Simulation summary

[r2SCAN ΔSCF on HSE06 geometries] SiO2/Si(001) (model 4), Si atom (bonded to 1 H at 1.47 Å and 3 Si at 2.38 to 2.43 Å; 0.8 Å into the Si from the interface) in a stack (remark: atoms' shifts narrowly missed their lab check; one small model of the interface; the frozen core made Si's shifts 12% too large in test molecules): E_B − ⟨E_B⟩ for Si 2p (average taken inside the Si layer) = 0.25 eV